DFT results

compound  symmetry  system  method  remark  result
kesterite Cu2ZnGeS4  I-4  Ta substituting for Ge, 1 in 4  MACE-MPA-0 (machine-learned potential)  -  substitutional energy -1.09 eV
CsCl-type InRh  Pm-3m  substitutional Al on the In site, site fraction 1/16  vdW-DF-cx  -  density of states within about 0.4 eV of the Fermi energy 0.512 states/eV per atom
BrCl3FrK2Rb  Pm  -  r2SCAN  doubtful  hole effective mass (harmonic mean over directions) 2.571 m₀
(100) AgRh2Zr2 surface  P4/mbm  11.2 Å thick film  r2SCAN+SOC  -  surface energy per unit area 1.94 J/m^2
(10-10) Cu3Ga6La2 surface  P-62m  19.7 Å thick film  HSE06  doubtful: it includes the strain energy of another functional's geometry  surface energy per unit area 1.15 J/m^2
AlPdTiZn  F-43m  neutral Al monovacancy, supercell of 32 atoms  SCAN+rVV10  -  density of states within about 0.4 eV of the Fermi energy 0.393 states/eV per atom
(010) AlSi2Zr2 surface  C2/c  5.2 Å thick film  r2SCAN  doubtful: the k-mesh, or the interpolation on it, may be too coarse  work function 3.85 eV
NbCo5  Cmmm  (100) surface, 7.1 Å film  HSE06  -  net magnetic moment μ 1.26 μB per atom